Computed values

1. silanol-terminated SiO2 (α-cristobalite, (101) face) with 4.9 single ≡Si–OH sites per nm², surface O atom (bonded to Si; accepting an H bond from N, accepting an H bond from O; level with the adsorbate-free surface's top heavy atom) beside reacted Zr(NMe2)4 (turned into C8H26N4Zr (with H2 from the slab, on O)), adsorbate coverage of 0.61 per nm²: r2SCAN ΔSCF on r2SCAN+rVV10 geometries (remark: its lab check passed, but had no case like this; other products may be lower) O 1s BE (vs. E_vac of the adsorbate-free surface, one-point calibration to experiment) 534.99 eV, E_B(O 1s) − E_B(substrate O 1s) -2.98 eV, O 1s core-level shift excluding final-state screening, relative to the same line of the substrate -2.38 eV, final-state relaxation term in BE(O 1s) − BE(substrate O 1s) -0.60 eV